Computed values

thermal ALD of Cu on Cu(111) from Cu(dmap)2, then O2, then H2, doses: 10 Pa for 2 s then 100 Pa for 10 s then 100 Pa for 10 s, with 5 s purges, dmap: 1-dimethylamino-2-propoxide by a mean-field microkinetic model on r2SCAN+rVV10//rev-vdW-DF2 (worse than guessing on published processes) (remark: this model missed its lab check; deposition by the precursor itself is probably false at low temperatures; the precursor already loosens a ligand as it lands; the model has no sink for the precursor's carbon, so any that stays limits growth; saturation is unsure, as dense layers rebuild the surface; unlimited, CVD-like growth from an endless supply of gas, with solid C favoured) -> net per-cycle Cu growth at 400 °C 120000 atoms/nm²